[PBE] FeAsCl (#31): computed band gap = 0.4 eV